{"formula": "BeGeP2", "sg": "Pna2_1", "xc": "HSE06", "calculated minimum direct band gap [eV]": 1.79}
{"formula": "Be13Cu2Te14", "sg": "Pm", "xc": "HSE06", "calculated minimum direct band gap [eV]": 1.08}
{"formula": "Cu2HgSiSe2S2", "sg": "C2", "xc": "HSE06", "calculated minimum direct band gap [eV]": 1.20}
{"formula": "Al2GaIn2O6N", "sg": "P6_3mc", "xc": "HSE06", "calculated minimum direct band gap [eV]": 2.98, "calculated SOC-corrected band gap [eV]": 2.97}